Simulation summary

| Compound | Space group | Case | Method | Remark | Result |
|---|---|---|---|---|---|
| Zr6PdSb | Pm-3 | on the lattice of Ti6PdSb | DFT (r2SCAN) | doubtful | density of states N(E) averaged over approximately E_F ± 0.2 eV 0.503 states/eV per atom |
| intermetallic La7Al | Fm-3m, #225 | - | hybrid DFT (HSE06) | - | density of states N(E) averaged over approximately E_F ± 0.2 eV 0.978 states/eV per atom |
| intermetallic Ni4Ag | R-3m, #166 | with the lattice vectors of Pd4Ag | hybrid DFT (HSE06) | - | density of states N(E) averaged over approximately E_F ± 0.2 eV 0.389 states/eV per atom; spin polarization near the Fermi level -36.33 %; largest atomic spin magnetic moment 1.171 μB |
| L12 Ni3Sn | Pm-3m | +1.5% biaxial strain in the (001) plane | HSE12 | - | density of states N(E) averaged over approximately E_F ± 0.2 eV 0.283 states/eV per atom; Fermi velocity averaged over the Fermi surface 3.035 10⁵ m/s; ΔE vs. the undeformed cell 4.346 meV atom⁻¹; average in-plane stress (σ_xx + σ_yy)/2 (tensile > 0) 3.650 GPa |
| tantalum aluminum silicide Ta3Al2Si4 | C2, #5 | - | DFT (r2SCAN) | - | density of states N(E) averaged over approximately E_F ± 0.2 eV 0.181 states/eV per atom |
| ScBC | P63/mmc, #194 | - | DFT (r2SCAN) | - | density of states N(E) averaged over approximately E_F ± 0.2 eV 0.122 states/eV per atom; Drude plasma energy ħω_p averaged over directions 4.670 eV; bare in-plane plasma frequency ω_p,ab 4.641 eV; Drude plasma energy ħω_p along the c axis 4.727 eV; direction-averaged ρλ 18.45 10⁻¹⁶ Ω m²; product of resistivity and electron mean free path in the ab plane 19.41 10⁻¹⁶ Ω m² |
| tantalum titanium molybdenum phosphide Ta2TiMoP4 | Pmm2, #25 | - | rev-vdW-DF2 | - | density of states N(E) averaged over approximately E_F ± 0.2 eV 0.245 states/eV per atom |
| iron nickel germanide FeNi2Ge | Fm-3m, #225 | - | WC | - | density of states N(E) averaged over approximately E_F ± 0.2 eV 0.800 states/eV per atom; Fermi velocity averaged over the Fermi surface 3.416 10⁵ m/s; spin polarization near the Fermi level -40.89 %; largest atomic spin magnetic moment 2.738 μB |
| Be | P63/mmc, #194 | shear strain of +1.8% between the [0001] and [11-20] directions | hybrid DFT (HSE06) | - | density of states N(E) averaged over approximately E_F ± 0.2 eV 0.054 states/eV per atom |
| InAlP2 | Pmmn | - | DFT (r2SCAN) | - | density of states N(E) averaged over approximately E_F ± 0.2 eV 0.418 states/eV per atom |
| intermetallic Ta2Ti | I4/mmm, #139 | - | DFT-PBEsol | - | density of states N(E) averaged over approximately E_F ± 0.2 eV 1.841 states/eV per atom; Fermi velocity averaged over the Fermi surface 3.296 10⁵ m/s; G_Hill 41.77 GPa; Young's modulus (Voigt–Reuss–Hill average) 115.7 GPa; elastic constant C11 211.8 GPa; elastic constant C12 136.8 GPa |
| intermetallic MoNi | Pmma, #51 | shear strain of +2.25% between the [001] and [100] directions | MVS | - | density of states N(E) averaged over approximately E_F ± 0.2 eV 0.870 states/eV per atom; Fermi velocity averaged over the Fermi surface 3.338 10⁵ m/s |
| intermetallic TaMo3Au2 | Amm2, #38 | - | vdW-DF-cx | - | density of states N(E) averaged over approximately E_F ± 0.2 eV 0.738 states/eV per atom |
| strontium silver silicide SrAgSi3 | I4mm, #107 | (110) biaxial strain, ε = -1.2% | PBEsol+D3(BJ) | - | density of states N(E) averaged over approximately E_F ± 0.2 eV 0.239 states/eV per atom; ΔE vs. the undeformed cell 2.384 meV atom⁻¹; average in-plane stress (σ_xx + σ_yy)/2 (tensile > 0) -1.742 GPa |
| intermetallic PtAl7 | Fmmm, #69 | - | hybrid DFT (HSE06) | - | density of states N(E) averaged over approximately E_F ± 0.2 eV 0.297 states/eV per atom |
| LaMgNi2Ga2 | P-3m1 | at 6 GPa | r2SCAN+rVV10 | - | density of states N(E) averaged over approximately E_F ± 0.2 eV 0.539 states/eV per atom |